| crystal | space group | system | functional | work function [eV] |
|---|---|---|---|---|
| ZrSiTe | P4/nmm | (100) surface, 7.4 Å film | PBE | 4.43 |
| MoGeSi | No. 107 | (110) face, slab thickness = 4.6 Å | PBE | 4.24 |
| PdNiSi2 | No. 26 | (010) face, slab thickness = 11.7 Å | PBEsol | 4.37 |
| Sn4Ge3 | No. 12 | (001) face, slab thickness = 12.1 Å | LDA | 4.36 |